With DFT-r2SCAN, we obtain for Er2Au2In (P4/mbm) a ΔH_f of -0.93 eV per atom.

With DFT-PBE, we obtain for tridymite-type AlPO₄ (P6₃mc, No. 186) a ΔH_f of -2.61 eV per atom. In experiments on AlPO4 (phase not stated), the formation enthalpy is -1733.8 kJ/mol, or -2.9949 eV/atom (single crystal, 298 K).

With DFT-PBE, we obtain for KGaSe₂ (I-42d, No. 122) a ΔH_f of -0.93 eV per atom.

Calculations on Bi₂O₃ (Pnma, No. 62) with DFT-PBE yield a ΔH_f of -1.15 eV per atom. In experiments on Bi2O3 (P21/c), the formation enthalpy is -573.9 kJ/mol.